formula, symmetry, functional, calculated electronic band gap [eV]
W2SeS3, "P-6m2, #187", HSE06, 1.42
Cd3Zn7Cl16, "Pm, #6", DD-r2SCANH with spin-orbit coupling, 4.31
CsAgTe, "P4/nmm, #129", HSE06+D3, 1.76
MgIn2N2, "R-3m, #166", r²SCAN, 0.59
SrLaCuO4, I4mm, r²SCAN, 0.68
LiCuAl2S4, "Pc, #7", an optimally tuned hybrid with spin-orbit coupling, 4.54
Mg26SiTe27, "R3m, #160", HSE06, 2.42
Li2B6O9F2, "Cc, #9", an optimally tuned hybrid, 10.55
Sc7In2B10Bi, "P3m1, #156", r²SCAN, 0.00
SrZr4N6, Cmcm, HSE06, 1.42
HgGeTeO6, "P312, #149", HSE06, 2.38
lithium zirconium chloride (Li2ZrCl6), "P42/mnm, #136", HSE06, 4.33
InSiAsO6, "P-31c, #163", HSE06, 4.66
Co2Ni, "Immm, #71", r²SCAN, 0.00
Li4BaSrCaSi2N6, C2, HSE06, 3.10
BVO (BiVO4), "P-4, #81", HSE06, 3.28
Mg15GaSi15BAs32, "P1, #1", r2SCANh, 1.83
Zn4AlAsS4, "I-4, #82", r²SCAN, 2.37
Ca2ZrO4, "Pbam, #55", HSE06, 5.47
silicon disulfide (SiS2), "C2, #5", r²SCAN, 2.39
TlTaF8, "C2/c, #15", r2SCAN+rVV10, 3.13
AcVO4, "Pna21, #33", HSE06, 5.45
CsAsS, "R-3, #148", HSE06, 1.92
Sn3Si2Te6, "R-3c, #167", HSE06, 1.33